DFT results

| compound | space group | system | functional | remark | result |
|---|---|---|---|---|---|
| wurtzite aluminum nitride | - | (Ca_Al + Li_Al) complex, charge 0, spin 1/2, about C1 symmetry, nucleus: N with 1 N at 1.39 Å, 2 Al at 1.95 to 1.96 Å and 1 Li at 1.96 Å, 1.39 Å from the atom with the most spin | DD-PBE0 on HSE06 geometries | - | a_iso(¹⁴N) 14.7 MHz; axial part b of the ¹⁴N hyperfine interaction (A∥ = a_iso + 2b) 21.2 MHz; C_Q(¹⁴N) -4.30 MHz; local spin population from Voronoi analysis 0.399 electrons |
| Dy2O3 (dysprosium oxide) | Ia-3, no. 206 | Na_Dy defect, on the 8a site with 6 O neighbours at a mean 2.28 Å | HSE06 | a charge may not be stable; the host's gap may be too narrow; 4f levels left out | (0/1−) defect level above the top of the valence band 1.01 eV; (0/1−) defect level below the bottom of the conduction band 4.45 eV; (1−/2−) defect level above the top of the valence band 1.08 eV; (1−/2−) defect level below the bottom of the conduction band 4.38 eV |
| β-Ga2O3(010), bare | - | reaction H2 → H* + H* (dissociative adsorption), 1.37 nm² cell | RPBE//r2SCAN+rVV10 | r2SCAN+rVV10 missed its lab check on barriers; a product with both H on O may be much lower | reverse activation barrier E_a(rev) 0.81 eV |
| clean m-HfO2(-111) | - | surface Hf atom (bonded to 6 O, and to As of the adsorbate; 1.1 Å below the adsorbate-free surface's top heavy atom) beside intact adsorbed AsH3, coverage 0.76 per nm² | PBEsol ΔSCF on r2SCAN+rVV10 geometries | its lab check passed, but had no case like this; less sure for a transition metal in a compound | E_B(Hf 4f7/2) − E_B(substrate Hf 4f7/2) 0.18 eV |
| m-zirconia | - | Pd_Zr defect, net spin 2 μB at charge +2 and 1 μB at charge +1, in a metastable form at charge +1 | r2SCAN | the same atoms are lower as another defect; one charge would lose its carrier to a band; the host itself traps this carrier about as well; this method missed its lab check | (2+/1+) defect level above the top of the valence band -0.18 eV; (2+/1+) defect level below the bottom of the conduction band 4.33 eV |
| amorphous gallium zinc oxide with an atomic Ga:Zn ratio of 5:1 | - | Ga atom (neighbours O at 1.86, 1.87, 1.96 and 2.18 Å; H at 1.55 Å; nearest metal Ga at 2.77 Å; 1.55 Å from the defect) at interstitial H (charge -1; as H on metal; nearest metals Ga at 1.6 Å, Ga at 2.1 Å, Ga at 2.5 Å, Ga at 3.0 Å and Ga at 3.7 Å) | LAK on r2SCAN geometries | such values missed their lab check; a learned potential made the glass; usually not the lowest form at this charge; includes a lasting rearrangement of the glass | ⁷¹Ga NMR quadrupolar coupling parameter C_Q -26.1 MHz; asymmetry parameter of the nuclear quadrupole interaction 0.37 |
| 4H-silicon carbide | - | Cd_Si defect, 4H polytype, charge 0, spin 1, on the hexagonal site of Si, about Cs symmetry | HSE06 | such values missed their lab check; not corrected for spin contamination; values under 150 MHz may be the supercell's | spin-spin contribution to the zero-field splitting D 1681 MHz; magnitude of the spin-spin contribution to the fine-structure parameter E 57 MHz |
| the Σ51 (117)[1-10] symmetric tilt grain boundary in fcc Cu | - | pulled along its normal at 0 K with the lateral lattice held, 48-site bicrystal 2.5 Å across at its narrowest with boundaries 12 Å apart, 450 eV cutoff, strain counted from the clean bicrystal's length, tension positive | r2SCAN | not fully relaxed | normal component of stress at 18% extension 11.4 GPa; normal component of stress at 21% extension 11.7 GPa; normal component of stress at 24% extension 11.3 GPa |
| Ag | Fm-3m | In-Mn pair (In on Ag's site and Mn on Ag's site), 108-site supercell, 2.97 Å apart, on lattice sites 2.90 Å apart, sharing 4 host neighbours | r2SCAN | this method missed its lab check on indium's pairs in Cu and Ag | E_b (positive if bound) -0.005 eV |
| aqueous cleavage of the B-O bond of BF2-OSi(OH)3 (a cluster model of borosilicate glass) by HF with H3PO4 | - | 3 further explicit waters, etchant at 1 mol/L, its parts already together, associative path | ωB97M-V/SMD//B3LYP-D4 | this method missed its lab check; no saddle was found, so a constrained structure stands in for it | ΔG‡ for B-O bond cleavage via TS3 measured from the separated reactants at 25 °C 39.2 kJ/mol |
| bare Ru(0001) | - | C atom (bonded to O and 2 C, and to Ru of the surface; C-O 1.39 Å, C-C 1.46 to 1.51 Å, C-surface Ru 2.32 Å; one of 2 alike) of intact adsorbed Ru(acac)3, coverage 0.63 per nm² | PBEsol ΔSCF on r2SCAN+rVV10 geometries | not checked against measurements; partly dissociated, with a bond stretched by over 18% | XPS chemical shift of C 1s vs. C bonded to 4 H in CH4(g) (adsorbate-free surface work function added) -0.27 eV |
| near-interface V_Si at SiO2/relaxed Si0.5Ge0.5(001) | - | 3.3 Å into the Si0.5Ge0.5 from interface 2, at a site bonded to 2 Ge + 2 Si | HSE06 | one site in one model; a nearby site is lower; a lower state of another sort isn't counted; includes a wider rearrangement of the stack; this method missed its lab check | defect transition level (0/-1) above E_V of Si0.5Ge0.5 0.39 eV; E_c − E(0/-1), Si0.5Ge0.5 0.54 eV; (0/-1) charge transition level above the a-SiO2 VBM 4.64 eV; CTL (0/-1) depth below the a-SiO2 CBM 2.83 eV |
| interstitial O near the orthorhombic HfO2(100)/amorphous SiO2 interface | - | 0.1 Å into the orthorhombic HfO2 from interface 1, bonded to 1 Hf + 1 O at charge +1, bonded to 1 Hf + 1 Si at charge -2 | HSE06 | one site in one model; this method missed its lab check; includes rebonding | ΔQ (0/-2) 15.6 amu^½ Å |
| water-induced Ga–O bond scission in aqueous GaCl2(H2O)-OGa(OH)2(H2O) (a molecular model of Ga2O3) | - | 3 further explicit waters, in pure water, hydrolysis | ωB97M-V/SMD//B3LYP-D4 | this method missed its lab check; the metal has fewer neighbors than in many solids, so may react far more easily than its film; the metal may hold too few waters; ωB97M-V's barriers on metals are below measured ones; forms with a further bridge, which can be much lower, were left out | gas-phase electronic component of the free-energy barrier at 25 °C 68.2 kJ/mol; implicit solvation term in ΔG‡ (25 °C) -48.5 kJ/mol; ZPE part of the Gibbs barrier (25 °C) 2.3 kJ/mol; thermal enthalpy component of the free energy barrier at 25 °C -3.8 kJ/mol; entropic component of the activation free energy (−TΔS, 25 °C) 9.8 kJ/mol |
| aqueous [Cd(C2H4NO2)(OH)(H2O)4] | - | octahedral, singlet, ligand bound by 1 amine N; ligand, in any protonation state: glycinate | B3LYP-D4/C-PCM with no outer waters | - | internuclear distance between the most positively charged H and the O bonded to it 0.971 angstrom; ZPE correction 465.0 kJ/mol; CN_Cd 6 |
| Ta2C (tantalum hemicarbide) | P-3m1, no. 164 | In solute, rich limits set by the pure elements or spontaneous vacancies, ignoring other compounds | RPBE on r2SCAN geometries | the same calculation in r2SCAN missed its lab check | equilibrium activation energy for diffusion by the Ta vacancy mechanism, relative to its most stable site (Ta-rich limit) 8.04 eV; C-rich equilibrium activation enthalpy of diffusion via V_Ta, with its most stable site as the zero of energy 7.05 eV |